Relaxed structures from a DFT study of randomly placed Mg atoms on Si sites in NiSi (Pnma); 12.0 per 100 lattice sites, or 24% of the Si sites

They can include metastable forms, forms that only their symmetry keeps from distorting, and reference structures, such as a clean host or a free molecule. Many lattices were held, and may come from another functional. Learned potentials proposed many of the starting structures, and made any amorphous part.

A periodic cell (23 Mg, 96 Ni and 73 Si atoms), relaxed in PBEsol with the lattice free:
192
Lattice="-0.0275 6.4492 -11.2517 -10.7947 -6.462 -5.6587 -10.8512 6.5456 5.659" pbc="T T T"
Si -12.553 0.889 -14.605
Si -9.521 2.641 -13.555
Mg -14.535 2.508 -13.488
Ni -10.712 0.611 -13.302
Ni -5.469 4.12 -13.04
Ni -16.301 4.196 -13.002
Ni -10.828 4.394 -12.972
Ni -10.854 -2.16 -12.896
Ni -7.952 1.272 -12.939
Ni -13.487 0.574 -12.33
Ni -8.133 4.054 -12.313
Ni -13.447 4.426 -12.29
Mg -11.841 2.403 -11.892
Si -6.311 2.399 -11.799
Si -17.343 5.646 -11.671
Si -11.753 -0.586 -11.58
Si -6.337 5.44 -11.501
Si -11.82 5.738 -11.395
Mg -9.403 0.678 -10.968
Si -15.324 0.75 -10.942
Si -15.148 4.015 -10.859
Si -4.415 4.004 -10.806
Si -10.026 -2.382 -10.659
Si -9.895 3.989 -10.716
Ni -13.764 2.206 -10.322
Ni -13.519 -0.691 -10.151
Ni -19.041 5.519 -10.2
Ni -2.744 5.619 -10.168
Ni -13.733 5.772 -10.231
Ni -7.953 2.65 -10.149
Ni -8.077 5.38 -10.055
Ni -8.379 -1.233 -9.638
Ni -16.362 2.513 -9.618
Ni -10.757 2.261 -9.529
Ni -5.397 2.253 -9.529
Ni -16.42 5.382 -9.51
Ni -21.57 5.489 -9.528
Ni -10.614 5.846 -9.458
Ni -5.467 5.775 -9.487
Ni -11.005 -0.585 -9.38
Si -17.84 7.161 -9.195
Mg -12.473 4.034 -9.031
Si -12.486 7.243 -8.964
Si -1.703 4.035 -8.858
Si -7.285 7.308 -8.916
Si -12.474 -2.393 -8.766
Si -7.16 0.727 -8.826
Si -12.556 1.04 -8.79
Si -17.996 3.969 -8.631
Si -6.945 4.016 -8.627
Mg -9.504 9.043 -8.244
Si -14.397 -0.673 -8.051
Si -9.103 2.519 -8.127
Si -14.572 5.744 -8.121
Si -3.648 5.778 -8.125
Si -3.702 2.438 -7.966
Si -19.824 5.747 -7.981
Mg -14.511 8.934 -7.974
Ni -10.238 -2.429 -7.897
Si -9.265 -0.457 -7.789
Mg -14.666 2.599 -7.786
Si -9.054 5.668 -7.778
Ni -5.026 4.169 -7.529
Ni -16.263 7.228 -7.518
Ni -5.423 7.18 -7.464
Ni -16.145 0.569 -7.399
Ni -5.181 0.661 -7.332
Ni -10.811 1.243 -7.272
Ni -10.876 7.117 -7.344
Ni -10.778 4.081 -7.216
Ni -16.237 4.484 -7.236
Ni -10.934 10.787 -7.188
Ni -7.988 -2.41 -6.69
Ni -13.708 -2.242 -6.731
Ni -2.588 4.172 -6.708
Ni -13.369 7.111 -6.683
Ni -8.153 7.489 -6.745
Ni -13.37 0.844 -6.589
Ni -8.306 1.079 -6.588
Ni -8.294 3.879 -6.648
Ni -7.929 10.257 -6.598
Ni -13.457 10.741 -6.554
Mg -11.841 -3.957 -6.473
Ni -19.116 4.238 -6.498
Ni -13.581 4.456 -6.512
Mg -11.691 -0.925 -6.337
Si -11.934 8.964 -6.272
Mg -6.31 2.516 -6.226
Si -6.316 8.802 -6.154
Si -6.665 -0.497 -6.122
Mg -17.284 2.484 -6.129
Mg -6.566 5.538 -6.114
Si -12.007 2.655 -5.907
Si -11.778 5.641 -5.903
Si -11.813 12.249 -5.859
Mg -17.606 6.02 -5.788
Si -15.191 7.339 -5.378
Si -9.709 -2.433 -5.326
Si -15.124 0.694 -5.285
Si -9.9 7.477 -5.263
Si -9.783 10.342 -5.271
Si -9.832 -5.693 -5.19
Si -4.271 4.1 -5.19
Si -4.485 0.962 -5.052
Si -15.402 4.238 -5.081
Si -10.018 1.046 -4.978
Mg -9.832 4.065 -4.708
Ni -13.567 -3.882 -4.649
Ni -13.887 -1.191 -4.617
Ni -8.246 -0.576 -4.582
Ni -2.647 2.454 -4.575
Ni -13.775 2.717 -4.558
Ni -8.068 8.834 -4.559
Ni -13.626 8.98 -4.594
Ni -19.245 2.615 -4.468
Ni -8.268 6.068 -4.465
Ni -8.293 -4.056 -4.391
Ni -8.055 2.274 -4.438
Ni -13.594 5.836 -4.435
Ni -5.5 -1.039 -4.07
Ni -10.889 -3.916 -3.994
Ni -10.727 -0.961 -3.972
Ni -11.079 8.958 -3.986
Ni -16.401 -0.724 -3.875
Ni -16.051 2.096 -3.87
Ni -5.503 2.692 -3.855
Ni -5.372 5.64 -3.888
Ni -0.14 2.205 -3.833
Ni -16.088 6.033 -3.77
Ni -11.044 6.072 -3.807
Mg -12.696 0.632 -3.643
Ni -11.191 2.433 -3.53
Si -18 0.977 -3.373
Si -7.336 -2.262 -3.259
Si -1.752 0.612 -3.281
Si -6.829 0.796 -3.295
Si -12.599 4.188 -3.254
Si -7.253 4.192 -3.342
Si -12.503 -2.322 -3.244
Mg -17.432 3.926 -3.121
Si -7.036 7.364 -3.124
Si -12.669 7.494 -3.13
Si -3.652 -1.087 -2.594
Si -14.669 -0.786 -2.452
Si -9.123 -0.753 -2.451
Si -9.245 5.853 -2.448
Si -19.96 2.214 -2.301
Si -14.398 5.751 -2.272
Mg -3.743 2.315 -2.224
Si -14.62 2.439 -2.182
Mg -9.289 8.913 -2.215
Mg -9.136 2.367 -2.045
Ni -5.261 0.279 -1.776
Ni -10.911 4.431 -1.776
Ni -5.428 4.413 -1.818
Ni -10.865 0.527 -1.722
Ni -16.338 0.81 -1.749
Ni -10.989 7.224 -1.606
Ni -13.521 0.657 -1.182
Ni -7.777 0.337 -1.144
Ni -2.679 0.354 -1.139
Si -11.867 2.442 -1.116
Ni -8.15 4.44 -1.111
Ni -16.013 4.541 -1.124
Ni -13.5 4.098 -1.015
Ni -8.085 7.056 -0.989
Ni -13.526 7.458 -0.976
Mg -6.434 2.394 -0.927
Ni -18.736 1.071 -0.779
Si -17.2 2.68 -0.387
Si -11.807 9.029 -0.437
Si -6.422 5.681 -0.319
Si -11.919 5.75 -0.23
Si -9.334 0.615 0.335
Si -4.294 0.829 0.345
Si -4.67 3.875 0.369
Si -9.906 4.095 0.395
Si -9.753 7.335 0.437
Mg -15.418 0.943 0.613
Ni -13.292 2.19 0.696
Ni -8.196 2.557 0.846
Si -14.956 3.732 0.771
Ni -13.846 5.8 0.911
Ni -10.861 1.995 0.965
Ni -8.134 5.573 1.12
Ni -5.538 2.209 1.631
Ni -10.74 5.844 1.746
Ni -16.69 2.734 1.879
Mg -12.315 3.948 2.081
Si -7.054 3.901 2.325
Mg -8.878 5.678 3.505
Ni -10.831 7.107 3.877

A periodic cell (23 Mg, 96 Ni and 73 Si atoms), relaxed in PBEsol with the lattice free:
192
Lattice="0.0018 -0.0265 -11.425 -10.8266 -9.596 -0.0234 -10.8408 9.6098 0.0264" pbc="T T T"
Mg -15.45 0.911 -11.152
Si -15.247 -2.025 -11.105
Si -4.47 0.58 -11.062
Si -20.666 0.802 -11.122
Si -9.838 -2.46 -11.006
Si -9.711 0.721 -11.027
Si -15.281 3.988 -11.016
Si -9.699 3.953 -10.963
Mg -9.873 -5.571 -10.859
Si -4.405 -2.46 -10.924
Ni -13.926 -3.756 -10.806
Mg -9.935 7.301 -10.792
Mg -4.501 3.899 -10.668
Ni -13.691 -0.516 -10.463
Ni -13.754 2.389 -10.453
Ni -8.159 5.674 -10.515
Ni -18.984 2.275 -10.398
Ni -8.087 -0.917 -10.298
Ni -2.706 -0.836 -10.293
Ni -19.016 -0.542 -10.287
Ni -2.87 1.946 -10.342
Ni -7.992 1.956 -10.276
Ni -8.054 -3.81 -10.245
Ni -13.763 5.575 -10.219
Ni -16.404 -3.508 -9.878
Ni -10.641 -0.825 -9.728
Ni -16.508 2.566 -9.739
Ni -10.893 -7.538 -9.639
Ni -5.473 -4.103 -9.568
Ni -5.38 -0.874 -9.615
Ni -16.478 -0.793 -9.608
Ni -10.414 2.312 -9.62
Ni -10.985 9.082 -9.552
Ni -10.744 -3.751 -9.489
Ni -5.449 1.902 -9.543
Ni -10.802 5.404 -9.496
Mg -12.575 -5.583 -9.444
Mg -12.62 -2.267 -9.272
Mg -7.036 3.978 -9.259
Si -18.14 -2.328 -9.094
Si -7.276 -5.606 -9.03
Mg -12.346 0.839 -8.951
Mg -12.459 3.777 -8.952
Si -12.439 7.049 -9.05
Si -17.975 0.905 -8.942
Si -7.033 -2.4 -8.829
Si -7.037 0.534 -8.774
Si -1.773 0.831 -8.826
Si -14.672 2.164 -8.36
Si -9.262 -7.277 -8.215
Si -3.509 -0.878 -8.174
Si -9.121 -0.819 -8.166
Si -14.624 -0.605 -8.24
Si -9.087 5.575 -8.182
Mg -14.553 -3.839 -8.097
Si -19.983 -0.659 -8.117
Si -3.759 2.32 -8.097
Si -9.103 -3.972 -8.013
Si -8.724 2.221 -8.005
Si -14.627 5.36 -7.934
Ni -5.169 -2.326 -7.556
Ni -16.348 -2.123 -7.553
Ni -16.308 3.645 -7.561
Ni -5.241 3.98 -7.622
Ni -10.69 7.279 -7.628
Ni -10.806 -5.59 -7.513
Ni -10.823 -2.212 -7.457
Ni -16.352 0.892 -7.465
Ni -10.343 3.651 -7.507
Ni -10.868 -8.854 -7.397
Ni -5.177 0.413 -7.426
Ni -10.519 0.872 -7.318
Ni -13.385 -5.81 -6.86
Ni -8.245 -5.804 -6.856
Ni -18.896 -2.405 -6.9
Ni -13.777 3.523 -6.851
Ni -13.494 7.155 -6.85
Ni -8.184 -2.265 -6.758
Ni -13.452 -1.975 -6.824
Ni -18.935 0.939 -6.791
Ni -7.947 4.127 -6.832
Ni -8.064 0.462 -6.657
Ni -2.613 0.734 -6.67
Ni -13.496 0.862 -6.699
Si -17.107 -3.973 -6.365
Si -12.03 -3.907 -6.449
Mg -11.914 5.293 -6.384
Mg -6.5 -4.065 -6.316
Mg -6.301 2.264 -6.266
Si -11.749 2.427 -6.173
Si -6.349 -0.977 -6.061
Si -17.323 -0.704 -6.12
Si -11.811 8.631 -6.085
Si -11.798 -7.207 -6.05
Si -11.772 -0.61 -6.04
Si -17.373 2.461 -5.957
Si -15.271 -2.34 -5.457
Si -9.82 6.978 -5.453
Si -9.96 -5.496 -5.369
Si -4.408 -2.615 -5.392
Si -9.947 -2.409 -5.382
Si -9.648 4.111 -5.335
Si -4.32 0.66 -5.165
Mg -15.206 -5.485 -5.141
Si -9.778 0.809 -5.094
Mg -15.253 0.957 -5.003
Mg -15.353 4.012 -5.019
Mg -20.706 0.814 -4.936
Ni -13.469 -3.679 -4.7
Ni -2.802 -1.182 -4.703
Ni -19.01 -1.077 -4.704
Ni -8.007 5.645 -4.705
Ni -8.37 -3.922 -4.634
Ni -13.606 -0.981 -4.644
Ni -8.146 -0.952 -4.565
Ni -8.113 2.408 -4.568
Ni -2.776 2.373 -4.581
Ni -13.34 2.706 -4.623
Ni -8.266 -6.862 -4.513
Ni -13.562 5.697 -4.44
Ni -10.96 -3.904 -4.033
Ni -16.428 -3.687 -4.035
Ni -16.442 -1.001 -3.985
Ni -10.664 2.642 -3.986
Ni -10.828 8.305 -4.008
Ni -10.982 -6.808 -3.856
Ni -5.491 -0.997 -3.923
Ni -10.724 -0.94 -3.898
Ni -10.856 5.564 -3.947
Ni -5.402 2.161 -3.782
Ni -5.38 -3.738 -3.718
Ni -16.748 2.482 -3.625
Si -18.167 0.738 -3.544
Mg -12.399 0.852 -3.451
Mg -1.613 0.6 -3.424
Si -6.92 4.002 -3.398
Si -12.737 -5.448 -3.332
Si -7.104 -5.266 -3.313
Si -7.111 0.704 -3.343
Si -18.044 -2.46 -3.174
Si -7.168 -2.467 -3.199
Si -12.509 -2.274 -3.198
Si -12.456 4.068 -3.162
Si -12.515 7.119 -3.114
Si -19.916 -0.944 -2.583
Si -3.74 -0.909 -2.561
Si -14.615 -0.649 -2.563
Si -14.67 2.332 -2.608
Si -9.214 -3.947 -2.478
Si -9.089 -0.827 -2.368
Si -8.944 2.443 -2.432
Si -9.306 -7.03 -2.349
Si -3.652 2.371 -2.31
Mg -14.649 -3.817 -2.246
Si -14.432 5.587 -2.221
Mg -9.184 5.502 -2.113
Ni -16.474 0.684 -1.99
Ni -10.513 -9.024 -1.931
Ni -10.931 -5.235 -1.876
Ni -5.42 0.603 -1.77
Ni -16.22 4.143 -1.762
Ni -10.791 -2.374 -1.717
Ni -5.367 -2.428 -1.668
Ni -16.32 -2.067 -1.74
Ni -10.569 0.905 -1.711
Ni -10.784 3.555 -1.701
Ni -5.426 3.797 -1.739
Ni -10.85 7.518 -1.729
Ni -8.044 -5.446 -1.16
Ni -18.949 0.787 -1.234
Ni -13.474 0.888 -1.167
Ni -13.479 -5.581 -1.06
Ni -13.39 -1.922 -1.069
Ni -2.859 0.54 -1.115
Ni -7.981 0.747 -1.121
Ni -13.597 3.698 -1.116
Ni -8.106 -2.481 -1.045
Ni -18.822 -2.18 -1.045
Ni -2.713 -2.215 -1.028
Ni -7.858 3.755 -0.88
Mg -11.857 -7.314 -0.736
Si -17.38 2.462 -0.633
Si -6.388 5.635 -0.578
Mg -11.88 5.5 -0.515
Si -6.413 -0.906 -0.368
Si -11.752 -0.57 -0.353
Si -1.021 -0.635 -0.408
Si -6.392 -3.987 -0.331
Si -11.936 -3.891 -0.317
Si -17.353 -0.66 -0.347
Si -6.294 2.196 -0.341
Si -11.806 2.297 -0.175

A periodic cell (23 Mg, 96 Ni and 73 Si atoms), relaxed in PBEsol with the lattice free:
192
Lattice="5.3926 0.0195 -11.3189 10.8011 6.5152 5.6549 5.3807 -13.017 0.0191" pbc="T T T"
Si 6.382 -2.377 -10.951
Mg 6.406 0.631 -10.688
Ni 7.795 -6.959 -10.263
Ni 8.068 -4.064 -10.157
Ni 10.873 -7.038 -9.498
Ni 10.853 -4.095 -9.461
Ni 5.075 -1.135 -9.526
Ni 10.663 -10.536 -9.443
Mg 8.974 -8.775 -9.047
Si 8.939 0.662 -9.022
Si 9.111 -5.713 -8.854
Si 9.191 -2.526 -8.874
Si 12.558 -7.188 -8.071
Si 7.144 -4.003 -8.078
Si 12.339 -0.749 -8.064
Si 7.013 -7.191 -7.965
Mg 7.067 -1.065 -8.009
Mg 12.818 -10.527 -7.918
Si 12.65 -3.963 -7.868
Ni 11.2 -8.851 -7.711
Ni 5.695 0.88 -7.633
Ni 16.363 -5.806 -7.378
Ni 10.909 -5.502 -7.381
Ni 5.326 -2.864 -7.402
Ni 10.874 -2.549 -7.395
Ni 10.739 0.821 -7.444
Ni 16.306 -8.775 -7.329
Ni 13.621 -2.102 -6.894
Ni 13.394 0.897 -6.78
Ni 13.438 4.046 -6.777
Ni 7.697 -8.926 -6.694
Ni 8.144 -5.477 -6.698
Ni 8.385 0.683 -6.654
Ni 13.732 -8.612 -6.643
Ni 13.421 -5.801 -6.616
Ni 8.304 -2.643 -6.632
Mg 9.776 -10.431 -6.381
Mg 4.463 -0.815 -6.407
Mg 9.698 -7.453 -6.275
Si 15.282 -0.702 -6.159
Si 9.772 2.574 -6.2
Si 15.171 5.673 -6.191
Mg 15.112 -4.039 -6.106
Si 9.852 -0.939 -6.088
Si 15.274 -7.163 -5.969
Si 15.027 2.497 -5.979
Si 9.889 -4.118 -5.904
Si 11.912 -9.006 -5.444
Si 6.527 0.909 -5.421
Si 17.116 1.07 -5.356
Si 11.639 0.826 -5.314
Si 6.551 -5.693 -5.205
Si 17.206 -5.734 -5.239
Si 6.37 -2.444 -5.23
Si 11.789 4.106 -5.176
Si 11.598 -5.858 -5.127
Mg 11.97 -2.416 -5.045
Si 17.135 -2.37 -4.988
Ni 2.65 -0.865 -4.752
Ni 13.525 -0.371 -4.671
Ni 7.979 -10.334 -4.564
Ni 7.732 -7.636 -4.589
Ni 8.082 -0.907 -4.582
Ni 13.276 2.386 -4.606
Ni 8.137 2.498 -4.594
Ni 13.509 -7.269 -4.518
Ni 18.824 -7.284 -4.509
Ni 18.78 -4.326 -4.453
Ni 8.083 -3.869 -4.52
Ni 13.262 -4.545 -4.446
Ni 10.92 -7.672 -3.951
Ni 5.514 -0.588 -4.039
Ni 10.881 -10.501 -3.932
Ni 5.298 -7.051 -3.917
Ni 5.587 -4.191 -3.876
Ni 10.668 -0.628 -3.909
Ni 16.166 -0.493 -3.93
Ni 10.676 2.445 -3.946
Ni 16.149 2.561 -3.927
Ni 16.246 -7.269 -3.83
Ni 16.272 -4.237 -3.807
Ni 10.735 -4.146 -3.75
Mg 14.498 -2.466 -3.596
Si 3.674 0.855 -3.582
Mg 9.067 -5.947 -3.449
Mg 3.825 -2.465 -3.406
Si 9.086 -8.895 -3.248
Si 14.536 -8.903 -3.225
Si 14.572 -5.714 -3.179
Si 9.027 0.817 -3.213
Si 14.532 0.989 -3.222
Si 14.33 3.952 -3.199
Si 19.98 -5.739 -3.127
Si 9.207 -2.393 -3.126
Si 12.706 -0.703 -2.499
Si 7.171 -10.67 -2.41
Si 12.583 -7.415 -2.447
Si 7.038 -0.87 -2.433
Si 12.357 2.483 -2.425
Si 6.892 -7.416 -2.342
Si 12.505 -4.151 -2.28
Si 7.322 -4.073 -2.346
Si 17.847 -4.097 -2.279
Mg 1.628 -0.88 -2.268
Si 7.08 2.558 -2.314
Si 17.983 -7.282 -2.224
Ni 11.224 -2.298 -2.114
Ni 11.037 0.732 -1.951
Ni 5.373 0.838 -1.896
Ni 11.021 -5.99 -1.824
Ni 5.553 -5.425 -1.766
Ni 10.933 4.254 -1.811
Ni 10.767 -8.832 -1.746
Ni 16.187 -5.766 -1.667
Ni 5.546 -2.639 -1.668
Ni 16.129 -2.408 -1.676
Ni 16.238 0.975 -1.708
Ni 5.64 -9.266 -1.555
Ni 7.895 0.782 -1.195
Ni 2.956 0.892 -1.181
Ni 13.519 -8.822 -1.064
Ni 8.019 -5.867 -1.105
Ni 13.594 -5.832 -1.056
Ni 13.591 -2.406 -1.134
Ni 13.554 0.992 -1.133
Ni 8.142 -8.876 -0.986
Ni 18.801 -5.618 -1.002
Ni 2.773 -5.248 -1.01
Ni 2.819 -2.685 -0.966
Ni 7.946 -2.371 -1.03
Ni 13.447 3.874 -1.039
Mg 9.837 -4.037 -0.723
Si 4.4 -0.929 -0.687
Mg 4.355 -7.335 -0.554
Mg 9.759 -0.841 -0.576
Mg 9.764 2.396 -0.645
Si 9.834 -10.512 -0.484
Si 15.128 -0.714 -0.492
Si 15.197 -7.411 -0.351
Si 9.764 -7.211 -0.364
Si 15.107 -4.067 -0.417
Si 4.5 -4.056 -0.26
Si 15.164 2.416 -0.182
Si 11.78 -5.669 0.323
Si 6.248 0.729 0.266
Si 11.704 0.76 0.303
Si 6.384 -5.585 0.383
Si 16.857 -2.456 0.547
Si 11.781 4.078 0.52
Si 6.385 -2.447 0.558
Si 6.45 -8.924 0.724
Mg 11.729 -8.926 0.693
Mg 17.081 -5.74 0.739
Mg 11.897 -2.33 0.735
Ni 8.074 -10.641 0.928
Ni 2.865 -1.097 0.953
Ni 13.539 -0.319 1.031
Ni 7.906 2.18 1.035
Ni 13.237 2.3 1.02
Ni 13.466 -7.164 1.125
Ni 7.986 -7.009 1.068
Ni 13.437 -4.366 1.089
Ni 7.905 -0.736 1.129
Ni 8.041 -4.076 1.2
Ni 5.31 -0.778 1.705
Ni 5.226 2.063 1.709
Ni 10.684 2.373 1.742
Ni 10.753 -6.933 1.797
Ni 10.49 5.414 1.834
Ni 10.702 -4.276 1.884
Ni 16.03 -4.015 1.902
Ni 10.608 -0.456 1.865
Mg 9.198 -8.833 2.161
Si 9.259 -2.38 2.21
Si 8.886 3.889 2.218
Mg 14.404 -2.324 2.4
Si 14.553 -5.713 2.474
Si 8.94 0.861 2.451
Si 14.53 1.027 2.529
Si 9.051 -5.646 2.594
Si 12.552 -7.299 3.228
Si 6.911 2.444 3.191
Si 12.405 2.552 3.195
Si 12.433 -4.076 3.287
Mg 12.498 -0.632 3.575
Ni 10.849 -2.397 3.842
Ni 10.659 1.1 3.927
Ni 10.578 3.861 3.88
Ni 16.146 -5.489 3.972
Ni 13.566 -5.673 4.617
Ni 13.368 -2.756 4.858
Si 15.152 -4.026 5.443
